First-principles data

We ran r²SCAN molecular dynamics on the recoil ejection of SiH from the surface of initially bare Si(111), with adatoms and rest atoms (2×2), then modified (added H: 2.6 per nm²) (recoil: 8.937 eV to whole SiH, direction: outward normal, Si-Si bonds to surface: 3, depth of group's Si below highest atom: 2.86 Å, cell: 1.54 nm², temperature: 0 K, one trajectory) and found that its force pulling the SiH back (at 107.41 fs) is 0.12 eV/Å.